Simulation summary

Q: What does PBE give for ordered ZnS0.875Se0.125 (Pm) (uniaxial ε_[010] = +3%, ε_⊥ = 0)?
A: The average nearest-neighbor distance is 2.381 Å, the shortest S–neighbor distance in the first coordination shell is 2.356 Å and the maximum distance from S to its first-shell neighbors is 2.405 Å.